Calculated properties

BaGa2Si2 (space group Cmcm), (1 0 0) facet, 8.5 Å slab by r²SCAN -> work function 3.31 eV
CuGa2Te4, (101) film, about 10 Å thick (on the ordered crystal's own axes) by r²SCAN -> work function 5.29 eV
Ca4AgCuN2 (space group Amm2), (010) surface, 5.3 Å film by optB88-vdW -> work function 3.12 eV
Ta4Nb4Mo (space group I4/mmm), (1 1 0) facet, 13.8 Å slab by HSE06 -> work function 4.80 eV
NbMnFeAl (space group F-43m), (110) surface, 6.2 Å film by TASK (remark: doubtful) -> work function 4.26 eV
Pt6Cu5Sb, film with its surfaces parallel to the (001) planes, thickness ≈ 12 Å, indices referred to the ordered cell, Au substituted for the outermost Cu by HSE06 -> work function 5.40 eV
Hf3C2O (space group C2/m), (1 0 0) facet, 9.7 Å slab by PBEsol -> work function 2.90 eV
Y3ScIn4 (space group P4/mmm), (1 1 0) facet, 5.1 Å slab by HSE12s -> work function 3.59 eV
stannite Cu2HgGeS4, (1 0 0) facet, 13.6 Å slab by PBEsol -> work function 5.82 eV
SrMgAg, film with its surfaces parallel to the (100) planes, thickness ≈ 8 Å, indices referred to the ordered cell, Pt substituted for the outermost Ag by HSE06 -> work function 3.26 eV
Y2Hf2N3 (space group C2/m), (0 0 1) facet, 16.4 Å slab by HSE06 -> work function 3.74 eV
Sr2Pt4Si3 (space group I-4m2), (1 0 0) facet, 8.3 Å slab by r2SCAN+D3(BJ)-ATM -> work function 3.83 eV